Computed values

vdW-DF3-opt2 predicts that Pt5Cu7 (Cm) has a theoretical VBM–CBM gap of 0.0 eV.